Relaxed structures from a DFT study of these cases:
- tris(tert-butoxy)(hydroxy)silane adsorbed on a full inhibitor layer of (dimethylamino)trimethylsilane (bound by SiMe3(NMe2) → SiC5H14N* + ½ H2; 2.0 per nm²) on bare W(110)
- the reaction Si(OH)(OtBu)3 → Si(OtBu)3* + OH* (Si(OH)(OtBu)3 = tris(tert-butoxy)(hydroxy)silane) at a full inhibitor layer of (dimethylamino)trimethylsilane (bound by SiMe3(NMe2) → SiC5H14N* + ½ H2; 2.0 per nm²) on bare W(110)
- the reaction [C5H14NSi]* + Si(OH)(OtBu)3 → OH* + [C5H14NSi]Si(OtBu)3* (Si(OH)(OtBu)3 = tris(tert-butoxy)(hydroxy)silane) at a full inhibitor layer of (dimethylamino)trimethylsilane (bound by SiMe3(NMe2) → SiC5H14N* + ½ H2; 2.0 per nm²) on bare W(110)
- the reaction Si(OH)(OtBu)3 → Si(OH)(OtBu)2* + OtBu* (Si(OH)(OtBu)3 = tris(tert-butoxy)(hydroxy)silane) at a full inhibitor layer of (dimethylamino)trimethylsilane (bound by SiMe3(NMe2) → SiC5H14N* + ½ H2; 2.0 per nm²) on bare W(110)
- tris(tert-butoxy)(hydroxy)silane adsorbed on a full inhibitor layer of (dimethylamino)trimethylsilane (bound by SiMe3(NMe2) → SiC5H14N* + ½ H2; 2.0 per nm²), less one molecule per cell, on bare W(110)
- the reaction Si(OH)(OtBu)3 → Si(OtBu)3* + OH* (Si(OH)(OtBu)3 = tris(tert-butoxy)(hydroxy)silane) at a full inhibitor layer of (dimethylamino)trimethylsilane (bound by SiMe3(NMe2) → SiC5H14N* + ½ H2; 2.0 per nm²), less one molecule per cell, on bare W(110)
- the reaction Si(OH)(OtBu)3 → Si(OH)(OtBu)2* + OtBu* (Si(OH)(OtBu)3 = tris(tert-butoxy)(hydroxy)silane) at a full inhibitor layer of (dimethylamino)trimethylsilane (bound by SiMe3(NMe2) → SiC5H14N* + ½ H2; 2.0 per nm²), less one molecule per cell, on bare W(110)
- the reaction [C5H14NSi]* + Si(OH)(OtBu)3 → OH* + [C5H14NSi]Si(OtBu)3* (Si(OH)(OtBu)3 = tris(tert-butoxy)(hydroxy)silane) at a full inhibitor layer of (dimethylamino)trimethylsilane (bound by SiMe3(NMe2) → SiC5H14N* + ½ H2; 2.0 per nm²), less one molecule per cell, on bare W(110)

They can include metastable forms and reference structures, such as a clean host or a free molecule. Learned potentials proposed many of the starting structures, and made any amorphous part.

A slab (C27H70N3O4Si4W84), relaxed in r2SCAN+rVV10 with the first 42 atoms held:
192
Lattice="12.9382 0 0 -5.9863 11.47 0 0 0 30" pbc="T T F"
W 3.862 0.273 6
W 11.586 0.819 6
W 6.373 1.365 6
W 1.159 1.912 6
W 8.883 2.458 6
W 3.669 3.004 6
W -1.545 3.55 6
W 6.179 4.096 6
W 0.965 4.643 6
W 8.69 5.189 6
W 3.476 5.735 6
W -1.738 6.281 6
W 5.986 6.827 6
W 0.772 7.374 6
W 8.497 7.92 6
W 3.283 8.466 6
W -1.931 9.012 6
W 5.793 9.558 6
W 0.579 10.104 6
W -4.635 10.651 6
W 3.09 11.197 6
W 0 0 8.235
W 7.724 0.546 8.235
W 2.51 1.092 8.235
W 10.235 1.639 8.235
W 5.021 2.185 8.235
W -0.193 2.731 8.235
W 7.531 3.277 8.235
W 2.317 3.823 8.235
W 10.042 4.37 8.235
W 4.828 4.916 8.235
W -0.386 5.462 8.235
W 7.338 6.008 8.235
W 2.124 6.554 8.235
W -3.09 7.101 8.235
W 4.635 7.647 8.235
W -0.579 8.193 8.235
W 7.145 8.739 8.235
W 1.931 9.285 8.235
W -3.283 9.832 8.235
W 4.441 10.378 8.235
W -0.772 10.924 8.235
W 5.806 9.547 10.444
W 3.865 0.269 10.478
W 11.582 0.822 10.466
W 6.366 1.378 10.465
W 1.168 1.917 10.476
W 8.882 2.459 10.487
W 3.672 2.983 10.466
W -1.541 3.555 10.466
W 6.186 4.115 10.473
W 0.955 4.643 10.469
W 8.685 5.183 10.49
W 3.475 5.727 10.459
W -1.745 6.269 10.482
W 5.985 6.831 10.469
W 0.773 7.385 10.483
W 8.491 7.907 10.478
W 3.282 8.471 10.475
W -1.932 9.017 10.47
W 0.581 10.11 10.488
W -4.622 10.669 10.479
W 3.07 11.184 10.471
W 0.023 0.028 12.609
W 10.264 1.646 12.612
W 5.054 2.176 12.598
W 2.304 3.87 12.611
W 4.793 4.925 12.606
W 2.137 6.588 12.613
W -3.102 7.082 12.625
W 4.604 7.669 12.602
W -0.585 8.181 12.626
W 7.137 8.77 12.608
W -3.275 9.826 12.621
W 4.443 10.358 12.616
W -0.751 10.918 12.629
W 7.761 0.504 12.665
W -0.198 2.707 12.657
W 7.55 3.258 12.663
W 9.987 4.375 12.732
W -0.396 5.454 12.661
W 7.308 6.059 12.743
W 2.493 1.1 12.779
W 1.897 9.229 12.813
C 9.387 0.266 14.309
C 0.697 3.749 14.42
H 1.775 4.169 14.532
H 4.203 10.898 14.507
C 8.932 3.77 14.648
H 7.886 3.303 14.707
H 9.934 1.118 14.784
H 0.15 4.596 14.901
N 7.199 6.084 15.147
N 2.405 1.411 15.175
H 4.5 1.675 15.217
H 9.513 3.01 15.188
H 5.1 5.829 15.159
H -2.687 7.196 15.193
N 1.988 9.284 15.191
H 12.241 0.399 15.332
H 6.224 7.95 15.309
H 7.993 8.046 15.338
H 5.859 0.168 15.424
H 3.587 3.174 15.371
H 6.017 4.329 15.386
H 2.878 7.383 15.394
H 4.026 8.725 15.424
H -0.132 9.349 15.351
H -4.437 10.963 15.516
H -2.681 11.014 15.502
C 5.986 5.389 15.642
H 0.583 7.751 15.55
Si 2.275 11.027 15.644
C 3.61 2.125 15.668
Si 0.904 2.341 15.653
Si 8.694 5.246 15.75
C 7.134 7.465 15.679
C 2.409 0.082 15.834
C 3.039 8.402 15.76
C 0.711 8.811 15.786
C -2.866 6.477 16.003
C 6.667 0.39 16.122
C -0.492 1.175 16.074
H 6.807 1.476 16.097
H -1.926 5.928 16.126
H 11.537 1.775 16.182
H 5.884 5.504 16.729
H 3.689 2.044 16.76
H 7.109 7.46 16.779
H 2.416 0.185 16.931
H -3.042 7.054 16.917
H 2.999 8.406 16.857
H 0.711 8.942 16.875
H -0.296 0.701 17.042
H -1.745 10.035 17.033
H 6.379 0.097 17.137
H 4.296 10.642 17.111
H 2.001 3.978 17.234
C 3.293 11.058 17.229
C 1.27 3.169 17.31
H 9.392 0.633 17.539
H 7.596 3.813 17.518
C 8.343 4.611 17.494
H 0.335 3.604 17.681
O -1.755 9.417 17.769
H 9.273 4.199 17.9
H -4.761 9.529 17.948
H 2.79 10.535 18.048
H 1.62 2.462 18.069
H 8.02 5.402 18.178
H -0.781 7.198 18.22
H 4.962 2.293 18.724
H 0.579 0.299 18.933
H 7.289 1.458 18.992
H -4.077 8.272 18.991
H 0.932 8.894 19.037
C 8.151 9.101 18.953
H 7.149 8.704 19.135
H -0.084 5.927 19.244
C -0.8 6.752 19.214
Si -1.753 10.046 19.276
O -0.621 11.211 19.28
H -1.8 6.348 19.39
C 4.719 2.008 19.75
O -3.156 10.741 19.709
H 3.667 1.724 19.797
C -5.432 11.317 19.925
C 7.072 1.197 20.029
H 1.682 7.634 20.028
C 0.91 8.406 20.013
C -4.447 10.16 19.995
H 6.489 10.975 20.126
C 5.6 0.842 20.184
H 7.7 0.348 20.308
C -0.458 7.786 20.28
O -1.475 8.812 20.292
H 4.881 2.873 20.396
H 0.818 0.612 20.657
H 7.331 2.048 20.661
H 1.148 9.153 20.773
C -4.42 9.561 21.396
H -3.683 8.761 21.456
C 5.295 0.428 21.618
H 4.241 0.169 21.73
C -0.499 7.164 21.668
H 7.536 9.16 21.654
H 0.241 6.367 21.754
H -1.487 6.743 21.86
H -0.09 11.033 21.903
H -4.159 10.329 22.126
H 5.523 1.247 22.302
H -0.292 7.92 22.427

A slab (C27H70N3O4Si4W84), relaxed in r2SCAN+rVV10 with the first 42 atoms held:
192
Lattice="12.9382 0 0 -5.9863 11.47 0 0 0 30" pbc="T T F"
W 3.862 0.273 6
W 11.586 0.819 6
W 6.373 1.365 6
W 1.159 1.912 6
W 8.883 2.458 6
W 3.669 3.004 6
W -1.545 3.55 6
W 6.179 4.096 6
W 0.965 4.643 6
W 8.69 5.189 6
W 3.476 5.735 6
W -1.738 6.281 6
W 5.986 6.827 6
W 0.772 7.374 6
W 8.497 7.92 6
W 3.283 8.466 6
W -1.931 9.012 6
W 5.793 9.558 6
W 0.579 10.104 6
W -4.635 10.651 6
W 3.09 11.197 6
W 0 0 8.235
W 7.724 0.546 8.235
W 2.51 1.092 8.235
W 10.235 1.639 8.235
W 5.021 2.185 8.235
W -0.193 2.731 8.235
W 7.531 3.277 8.235
W 2.317 3.823 8.235
W 10.042 4.37 8.235
W 4.828 4.916 8.235
W -0.386 5.462 8.235
W 7.338 6.008 8.235
W 2.124 6.554 8.235
W -3.09 7.101 8.235
W 4.635 7.647 8.235
W -0.579 8.193 8.235
W 7.145 8.739 8.235
W 1.931 9.285 8.235
W -3.283 9.832 8.235
W 4.441 10.378 8.235
W -0.772 10.924 8.235
W 5.806 9.547 10.444
W 3.865 0.269 10.477
W 11.582 0.821 10.466
W 6.366 1.377 10.465
W 1.168 1.917 10.476
W 8.882 2.459 10.487
W 3.671 2.984 10.465
W -1.54 3.555 10.467
W 6.186 4.115 10.473
W 0.956 4.643 10.468
W 8.686 5.183 10.491
W 3.475 5.727 10.459
W -1.744 6.268 10.482
W 5.985 6.831 10.469
W 0.773 7.385 10.483
W 8.491 7.907 10.479
W 3.282 8.471 10.476
W -1.931 9.016 10.47
W 0.581 10.109 10.488
W -4.623 10.669 10.479
W 3.07 11.184 10.471
W 0.022 0.028 12.609
W 10.262 1.645 12.612
W 5.053 2.176 12.598
W 2.303 3.87 12.609
W 4.793 4.925 12.605
W 2.137 6.587 12.614
W -3.102 7.082 12.626
W 4.605 7.669 12.602
W -0.586 8.181 12.626
W 7.136 8.77 12.608
W -3.275 9.827 12.621
W 4.441 10.357 12.616
W -0.752 10.918 12.628
W 7.759 0.503 12.665
W -0.199 2.706 12.657
W 7.55 3.257 12.663
W 9.987 4.374 12.732
W -0.396 5.453 12.661
W 7.308 6.058 12.743
W 2.494 1.101 12.776
W 1.895 9.228 12.814
C 9.385 0.267 14.311
C 0.7 3.746 14.423
H 1.778 4.167 14.534
H 4.2 10.899 14.509
C 8.932 3.769 14.65
H 7.888 3.298 14.709
H 9.93 1.12 14.787
H 0.155 4.592 14.907
N 7.195 6.082 15.145
N 2.415 1.413 15.171
H 4.508 1.696 15.194
H 9.517 3.013 15.189
H 5.097 5.821 15.153
H -2.706 7.207 15.178
N 1.988 9.285 15.193
H 12.257 0.391 15.326
H 6.216 7.945 15.315
H 7.985 8.046 15.334
H 5.857 0.174 15.417
H 3.583 3.186 15.367
H 6.017 4.323 15.385
H 2.88 7.385 15.397
H 4.027 8.729 15.423
H -0.133 9.346 15.354
H -4.411 10.959 15.515
H -2.655 11.026 15.504
C 5.984 5.384 15.639
H 0.586 7.749 15.555
Si 2.272 11.029 15.646
C 3.618 2.136 15.657
Si 0.912 2.336 15.654
Si 8.693 5.248 15.746
C 7.13 7.462 15.679
C 2.43 0.086 15.834
C 3.041 8.405 15.761
C 0.712 8.811 15.79
C -2.871 6.485 15.988
C 6.661 0.388 16.122
C -0.478 1.162 16.074
H 6.802 1.474 16.109
H -1.925 5.944 16.101
H 11.547 1.756 16.187
H 3.709 2.048 16.747
H 5.878 5.502 16.725
H 7.111 7.454 16.779
H 2.435 0.192 16.93
H -3.042 7.061 16.904
H 3.002 8.411 16.858
H 0.713 8.942 16.879
H -0.278 0.68 17.036
H -1.769 9.998 17.02
H 6.366 0.085 17.132
H 4.292 10.648 17.114
H 2.007 3.974 17.232
C 3.289 11.062 17.232
C 1.279 3.163 17.312
H 9.385 0.637 17.542
H 7.604 3.818 17.523
C 8.346 4.62 17.495
H 0.344 3.596 17.686
O -1.786 9.385 17.76
H 9.279 4.216 17.903
H -4.834 9.623 17.893
H 2.785 10.537 18.049
H 1.634 2.458 18.069
H 8.018 5.413 18.174
H -0.817 7.16 18.231
H 4.965 2.261 18.705
H -4.177 8.315 18.889
C 8.072 9.163 18.883
H 0.581 0.385 18.965
H 7.281 1.407 19.001
H 0.896 8.842 19.059
H 7.062 8.786 19.058
C -0.858 6.72 19.228
H -0.152 5.887 19.275
Si -1.789 10.021 19.264
O -0.647 11.176 19.272
H -1.865 6.329 19.39
C 4.709 1.98 19.729
O -3.189 10.731 19.685
H 3.653 1.706 19.766
C -5.445 11.361 19.936
C 7.051 1.149 20.035
C 0.855 8.363 20.04
C -4.493 10.175 19.96
H 1.621 7.585 20.073
H 6.466 11.04 20.12
C 5.574 0.808 20.176
H 7.668 0.295 20.322
C -0.52 7.756 20.293
O -1.529 8.79 20.287
H 4.872 2.846 20.375
H 0.824 0.617 20.701
H 7.311 1.998 20.67
H 1.09 9.115 20.796
C -4.479 9.526 21.338
H -3.774 8.696 21.364
C 5.25 0.4 21.608
H 7.464 9.157 21.59
H 4.193 0.151 21.709
C -0.584 7.141 21.684
H 0.148 6.338 21.783
H -1.578 6.73 21.866
H -0.145 11 21.901
H -4.181 10.257 22.093
H 5.479 1.219 22.292
H -0.38 7.899 22.441

A slab (C27H70N3O4Si4W84), relaxed in r2SCAN+rVV10 with the first 42 atoms held:
192
Lattice="12.9382 0 0 -5.9863 11.47 0 0 0 30" pbc="T T F"
W 3.862 0.273 6
W 11.586 0.819 6
W 6.373 1.365 6
W 1.159 1.912 6
W 8.883 2.458 6
W 3.669 3.004 6
W -1.545 3.55 6
W 6.179 4.096 6
W 0.965 4.643 6
W 8.69 5.189 6
W 3.476 5.735 6
W -1.738 6.281 6
W 5.986 6.827 6
W 0.772 7.374 6
W 8.497 7.92 6
W 3.283 8.466 6
W -1.931 9.012 6
W 5.793 9.558 6
W 0.579 10.104 6
W -4.635 10.651 6
W 3.09 11.197 6
W 0 0 8.235
W 7.724 0.546 8.235
W 2.51 1.092 8.235
W 10.235 1.639 8.235
W 5.021 2.185 8.235
W -0.193 2.731 8.235
W 7.531 3.277 8.235
W 2.317 3.823 8.235
W 10.042 4.37 8.235
W 4.828 4.916 8.235
W -0.386 5.462 8.235
W 7.338 6.008 8.235
W 2.124 6.554 8.235
W -3.09 7.101 8.235
W 4.635 7.647 8.235
W -0.579 8.193 8.235
W 7.145 8.739 8.235
W 1.931 9.285 8.235
W -3.283 9.832 8.235
W 4.441 10.378 8.235
W -0.772 10.924 8.235
W 5.802 9.55 10.44
W 3.872 0.272 10.465
W 11.591 0.832 10.475
W 6.377 1.382 10.462
W 1.161 1.918 10.483
W 8.892 2.464 10.49
W 3.667 2.989 10.483
W -1.526 3.586 10.491
W 6.181 4.109 10.478
W 0.958 4.626 10.482
W 8.68 5.181 10.483
W 3.464 5.718 10.474
W -1.758 6.273 10.457
W 5.975 6.826 10.465
W 0.757 7.355 10.492
W 8.478 7.906 10.473
W 3.277 8.466 10.469
W -1.936 9.015 10.456
W 0.588 10.112 10.476
W -4.627 10.665 10.472
W 3.078 11.189 10.473
W 0.024 0.006 12.615
W 10.293 1.658 12.618
W 5.087 2.17 12.62
W 4.785 4.9 12.62
W 2.128 6.559 12.609
W -3.129 7.089 12.597
W 4.591 7.666 12.592
W -0.605 8.222 12.587
W 7.114 8.766 12.602
W -3.283 9.798 12.601
W 4.427 10.345 12.603
W -0.716 10.924 12.583
W 7.781 0.521 12.677
W 2.564 1.039 12.707
W -0.157 2.71 12.715
W 7.564 3.259 12.673
W 2.3 3.828 12.671
W 9.985 4.394 12.721
W 7.286 6.057 12.722
W 1.886 9.248 12.784
W -0.447 5.529 12.984
C 9.45 0.254 14.306
H 4.299 10.904 14.464
C 0.951 3.121 14.671
H 7.905 3.311 14.729
C 8.918 3.84 14.664
O -0.312 5.767 14.718
H 10.004 1.128 14.754
H 1.929 3.693 14.782
H 6.619 11.1 14.904
H 4.779 1.27 15.035
H 5.006 5.732 15.049
N 2.72 0.85 15.06
N 7.092 6.102 15.095
H -3.054 7.435 15.115
N 1.821 9.351 15.148
H -3.933 10.306 15.092
H 9.544 3.121 15.209
H 0.282 3.827 15.176
H 7.742 8.121 15.225
H -0.201 9.964 15.25
H -2.169 10.521 15.174
H 5.986 7.89 15.292
H 0.047 8.2 15.322
H 3.76 2.67 15.433
H 6.002 4.29 15.362
H 2.168 7.28 15.364
H 3.636 8.277 15.41
C -3.128 10.923 15.514
H 6.722 1.288 15.602
C 3.883 1.597 15.585
C 5.905 5.356 15.572
C 6.948 7.48 15.618
Si 1.197 1.594 15.674
Si 8.616 5.336 15.728
C 2.595 8.221 15.731
C 0.432 9.174 15.65
Si 2.456 10.979 15.698
C -0.139 0.294 15.767
H -2.028 6.251 15.885
C -3.036 6.671 15.91
H 11.855 0.797 15.987
C 7.157 0.673 16.39
H 5.754 5.509 16.647
H -3.164 10.848 16.611
H 7.035 11.095 16.607
H 4.039 1.389 16.652
H 6.982 7.492 16.718
H 0.401 9.195 16.748
H 2.535 8.226 16.824
H 4.51 10.059 16.822
H 6.354 0.169 16.931
H -3.182 7.202 16.859
H 7.67 1.334 17.097
C 3.633 10.636 17.124
H 3.135 5.733 17.373
H 9.973 0.123 17.519
C 1.505 1.959 17.5
H 7.49 3.95 17.503
C 8.234 4.75 17.481
H 0.53 6.7 17.475
H 2.126 2.841 17.665
H -0.054 4.25 17.827
H -1.467 5.298 17.754
H 9.151 4.359 17.928
H 3.144 10.102 17.943
H 1.985 1.11 17.998
H 0.55 2.119 18.005
H 4.568 7.727 17.976
H 7.885 5.561 18.129
H -1.646 3.613 18.263
C -0.997 4.491 18.317
C 3.237 5.391 18.406
H 4.116 4.744 18.469
H 2.361 4.794 18.667
H -1.478 10.668 18.762
Si 0.702 7.091 18.881
C 4.614 7.39 19.014
O -0.179 8.449 19.034
H 1.013 10.811 19.009
H 5.519 6.792 19.145
O 2.253 7.465 19.241
C 3.382 6.569 19.365
H 4.68 8.269 19.658
C -0.775 4.883 19.774
H -2.365 6.344 19.828
H -2.416 9.561 19.778
C -1.55 10.225 19.758
O 0.261 5.881 19.881
C 0.94 10.358 19.998
C -0.279 9.446 20.07
H 0.648 3.305 20.155
H 1.852 9.791 20.188
H 10.077 4.719 20.327
C -2.053 5.452 20.377
H -1.702 11.025 20.485
H -1.018 2.894 20.595
C -0.276 3.695 20.585
H 0.859 11.158 20.737
C 3.443 6.086 20.809
H 4.306 5.434 20.959
H 2.536 5.536 21.059
H -1.892 5.722 21.422
C -0.371 8.776 21.435
H 3.532 6.939 21.483
H -1.23 8.106 21.475
H -0.078 4.001 21.613
H 0.529 8.193 21.64
H -0.479 9.529 22.218

A slab (C22H56N2O4Si3W84), relaxed in r2SCAN+rVV10 with the first 42 atoms held:
171
Lattice="12.9382 0 0 -5.9863 11.47 0 0 0 30" pbc="T T F"
W 3.862 0.273 6
W 11.586 0.819 6
W 6.373 1.365 6
W 1.159 1.912 6
W 8.883 2.458 6
W 3.669 3.004 6
W -1.545 3.55 6
W 6.179 4.096 6
W 0.965 4.643 6
W 8.69 5.189 6
W 3.476 5.735 6
W -1.738 6.281 6
W 5.986 6.827 6
W 0.772 7.374 6
W 8.497 7.92 6
W 3.283 8.466 6
W -1.931 9.012 6
W 5.793 9.558 6
W 0.579 10.104 6
W -4.635 10.651 6
W 3.09 11.197 6
W 0 0 8.235
W 7.724 0.546 8.235
W 2.51 1.092 8.235
W 10.235 1.639 8.235
W 5.021 2.185 8.235
W -0.193 2.731 8.235
W 7.531 3.277 8.235
W 2.317 3.823 8.235
W 10.042 4.37 8.235
W 4.828 4.916 8.235
W -0.386 5.462 8.235
W 7.338 6.008 8.235
W 2.124 6.554 8.235
W -3.09 7.101 8.235
W 4.635 7.647 8.235
W -0.579 8.193 8.235
W 7.145 8.739 8.235
W 1.931 9.285 8.235
W -3.283 9.832 8.235
W 4.441 10.378 8.235
W -0.772 10.924 8.235
W 5.802 9.55 10.447
W 3.865 0.272 10.474
W 11.584 0.815 10.478
W 6.368 1.377 10.456
W 1.164 1.913 10.474
W 8.885 2.457 10.486
W 3.67 3.002 10.47
W -1.538 3.549 10.469
W 6.185 4.114 10.477
W 0.96 4.644 10.467
W 8.688 5.182 10.488
W 3.472 5.73 10.469
W -1.745 6.269 10.474
W 5.98 6.827 10.469
W 0.778 7.386 10.484
W 8.489 7.905 10.477
W 3.279 8.468 10.479
W -1.934 9.016 10.469
W 0.582 10.108 10.488
W -4.632 10.657 10.469
W 3.074 11.183 10.475
W 0.028 0.015 12.627
W 10.27 1.631 12.628
W 5.055 2.177 12.614
W -0.197 2.726 12.639
W 2.314 3.812 12.631
W 4.806 4.913 12.619
W -0.399 5.444 12.628
W 2.117 6.539 12.623
W -3.102 7.087 12.621
W 4.595 7.663 12.607
W -0.602 8.185 12.623
W 7.131 8.761 12.598
W -3.279 9.829 12.621
W 4.426 10.351 12.62
W -0.763 10.924 12.628
W 7.756 0.509 12.659
W 2.522 1.099 12.653
W 7.554 3.253 12.657
W 10.005 4.374 12.727
W 7.309 6.052 12.745
W 1.877 9.229 12.814
C 9.369 0.272 14.32
H 4.117 10.863 14.541
C 8.945 3.755 14.63
H 7.911 3.268 14.698
H 9.94 1.096 14.818
H 3.507 2.764 15.129
H 5.085 5.736 15.102
N 7.185 6.044 15.123
H 9.546 3.01 15.169
H -2.819 7.275 15.223
N 1.875 9.358 15.193
H -5.402 10.702 15.216
H 5.706 0.377 15.332
H 6.161 7.878 15.332
H 7.926 8.028 15.314
H 6.026 4.259 15.387
H -0.246 9.507 15.37
H 2.751 7.454 15.464
H 0.408 7.866 15.465
H 3.906 8.792 15.481
C 5.977 5.326 15.605
Si 2.143 11.115 15.617
H 0.423 2.861 15.675
Si 8.687 5.224 15.738
C 7.095 7.417 15.67
C 2.911 8.482 15.803
C 0.575 8.905 15.759
H -1.915 5.958 15.938
H -3.141 9.969 15.926
C 6.528 0.512 16.037
H 1.907 4.955 15.964
C -2.879 6.473 15.969
H 6.709 1.591 16.087
O 3.58 3.049 16.06
H -0.947 3.88 16.109
H 12.531 0.267 16.264
C 7.242 10.897 16.254
O 2.114 0.925 16.518
C -0.166 3.234 16.518
H 0.526 5.914 16.513
H 6.73 10.01 16.636
H 5.843 5.468 16.683
C 1.317 5.234 16.839
H 7.098 7.402 16.771
H 2.849 8.513 16.897
H 0.588 8.966 16.857
H 6.198 0.188 17.03
H -0.64 2.382 17.012
H -2.985 6.947 16.951
C -3.428 10.101 16.975
C -4.463 11.213 17.09
Si 2.814 2.207 17.224
H 4.118 10.788 17.16
C 3.109 11.201 17.23
H -3.828 9.158 17.352
H 9.191 0.788 17.503
H 7.646 3.737 17.478
C 0.704 4.007 17.504
C 8.351 4.571 17.471
H 1.962 5.762 17.546
H -2.536 10.362 17.549
H 9.298 4.202 17.881
O 1.755 3.165 18.018
H 5.385 3.821 18.119
H 2.587 10.707 18.054
H 7.979 5.334 18.16
O 3.865 1.674 18.348
H -0.94 5.074 18.421
C -4.87 11.429 18.546
H 0.409 0.786 18.63
C -0.117 4.419 18.719
H 6.462 1.691 18.872
H 3.877 4.372 18.867
H -5.347 10.525 18.929
C 4.799 3.813 19.038
H 1.985 0.183 19.165
H -0.532 3.537 19.212
C 4.493 2.375 19.439
H 0.51 4.952 19.436
C 5.787 1.625 19.727
H 5.371 4.314 19.823
H 5.573 0.572 19.92
H 2.609 2.799 20.399
H 6.289 2.045 20.6
C 3.561 2.328 20.644
H 3.376 1.293 20.937
H 4.008 2.85 21.493

A slab (C22H56N2O4Si3W84), relaxed in r2SCAN+rVV10 with the first 42 atoms held:
171
Lattice="12.9382 0 0 -5.9863 11.47 0 0 0 30" pbc="T T F"
W 3.862 0.273 6
W 11.586 0.819 6
W 6.373 1.365 6
W 1.159 1.912 6
W 8.883 2.458 6
W 3.669 3.004 6
W -1.545 3.55 6
W 6.179 4.096 6
W 0.965 4.643 6
W 8.69 5.189 6
W 3.476 5.735 6
W -1.738 6.281 6
W 5.986 6.827 6
W 0.772 7.374 6
W 8.497 7.92 6
W 3.283 8.466 6
W -1.931 9.012 6
W 5.793 9.558 6
W 0.579 10.104 6
W -4.635 10.651 6
W 3.09 11.197 6
W 0 0 8.235
W 7.724 0.546 8.235
W 2.51 1.092 8.235
W 10.235 1.639 8.235
W 5.021 2.185 8.235
W -0.193 2.731 8.235
W 7.531 3.277 8.235
W 2.317 3.823 8.235
W 10.042 4.37 8.235
W 4.828 4.916 8.235
W -0.386 5.462 8.235
W 7.338 6.008 8.235
W 2.124 6.554 8.235
W -3.09 7.101 8.235
W 4.635 7.647 8.235
W -0.579 8.193 8.235
W 7.145 8.739 8.235
W 1.931 9.285 8.235
W -3.283 9.832 8.235
W 4.441 10.378 8.235
W -0.772 10.924 8.235
W 5.802 9.55 10.448
W 3.865 0.272 10.474
W 11.584 0.815 10.478
W 6.368 1.377 10.455
W 1.163 1.912 10.474
W 8.885 2.458 10.486
W 3.671 3.001 10.47
W -1.538 3.549 10.469
W 6.185 4.113 10.477
W 0.96 4.645 10.467
W 8.688 5.183 10.488
W 3.473 5.73 10.469
W -1.745 6.269 10.475
W 5.98 6.827 10.47
W 0.778 7.386 10.484
W 8.489 7.905 10.477
W 3.28 8.467 10.48
W -1.934 9.016 10.469
W 0.583 10.109 10.488
W -4.633 10.657 10.469
W 3.074 11.183 10.475
W 0.028 0.015 12.627
W 10.269 1.632 12.629
W 5.054 2.177 12.614
W -0.197 2.727 12.64
W 2.313 3.813 12.63
W 4.803 4.914 12.619
W -0.398 5.444 12.628
W 2.117 6.54 12.623
W -3.103 7.088 12.624
W 4.595 7.663 12.608
W -0.601 8.187 12.623
W 7.133 8.76 12.601
W -3.279 9.829 12.619
W 4.426 10.351 12.621
W -0.764 10.925 12.627
W 7.756 0.51 12.658
W 2.522 1.1 12.652
W 7.554 3.252 12.657
W 10.006 4.374 12.725
W 7.308 6.05 12.746
W 1.877 9.231 12.814
C 9.366 0.274 14.316
H 4.112 10.862 14.54
C 8.951 3.755 14.63
H 7.915 3.274 14.701
H 9.941 1.098 14.813
H 3.512 2.723 15.13
H 5.088 5.689 15.112
N 7.182 6.032 15.125
H 9.55 3.011 15.17
H -2.817 7.286 15.184
N 1.875 9.365 15.194
H -5.432 10.692 15.212
H 5.71 0.416 15.329
H 6.132 7.85 15.337
H 7.894 8.027 15.309
H 6.052 4.23 15.397
H -0.246 9.512 15.369
H 2.761 7.465 15.463
H 0.408 7.872 15.471
H 3.907 8.81 15.492
H 0.432 2.811 15.628
C 5.988 5.295 15.614
Si 2.141 11.122 15.617
Si 8.698 5.231 15.731
C 7.075 7.404 15.671
C 2.912 8.492 15.807
C 0.575 8.912 15.761
H 2.012 4.852 15.886
H -1.91 5.982 15.922
C -2.877 6.492 15.942
C 6.53 0.521 16.041
H -0.91 3.875 16.044
H -3.21 9.871 15.972
H 6.725 1.596 16.123
O 3.661 2.936 16.071
C 7.205 10.884 16.25
H 12.505 0.263 16.258
H 0.631 5.854 16.339
O 2.11 0.87 16.523
C -0.144 3.219 16.465
H 6.678 10.001 16.622
C 1.399 5.18 16.727
H 5.855 5.437 16.693
H 7.085 7.391 16.772
H -2.987 6.984 16.915
H 2.844 8.518 16.901
H 0.587 8.978 16.858
H 6.188 0.176 17.023
H -0.637 2.391 16.982
C -3.496 10.042 17.015
C -4.505 11.18 17.1
Si 2.829 2.145 17.224
H 4.121 10.812 17.158
C 3.107 11.211 17.231
C 0.747 3.995 17.429
H 2.032 5.732 17.427
H -3.918 9.12 17.42
H 9.174 0.797 17.51
H 7.696 3.749 17.502
C 8.392 4.59 17.474
H -2.599 10.298 17.584
H 9.349 4.237 17.874
O 1.77 3.139 17.974
H 5.47 3.665 18.113
H 2.592 10.704 18.052
H 8.024 5.359 18.159
H -0.871 5.132 18.305
O 3.836 1.609 18.385
C -4.928 11.425 18.546
H 0.375 0.804 18.61
C -0.067 4.466 18.627
H 3.967 4.323 18.78
H -5.439 10.54 18.932
H 6.413 1.521 18.997
C 4.854 3.729 19.01
H -0.506 3.61 19.143
H 1.923 0.16 19.177
H 0.572 5.004 19.33
C 4.463 2.327 19.465
C 5.707 1.527 19.83
H 5.422 4.238 19.791
H 5.43 0.497 20.06
H 2.578 2.894 20.348
C 3.495 2.383 20.641
H 6.201 1.958 20.702
H 3.244 1.372 20.969
H 3.946 2.915 21.481
